FeNi3 [R-3m, No. 166], +1% biaxial strain in the (11-20) plane, other dimensions held
functional: GGA-PBEsol
calculated electronic band gap: 0.00 eV

RuCo2IrSi8 [R3m]
functional: WC
remark: doubtful: it includes the strain energy of another functional's geometry
formation enthalpy: -0.47 eV atom⁻¹

Sc2InAlN4 [P4/mmm], -1.5% uniaxial strain along [001]
functional: GGA-PBEsol
a-axis lattice constant: 3.156 Å
length of lattice vector c: 8.762 Å
ρ: 5.475 g/cm^3
⟨dNN⟩: 2.090 Å
min. In–1NN distance: 2.232 Å
d_max from In to its first coordination shell: 2.377 Å

ordered WSe1.5Te0.5 [P3m1, No. 156], +1% biaxial strain in the (0001) plane
functional: PBE+D3(BJ)
calculated min. direct gap: 1.064 eV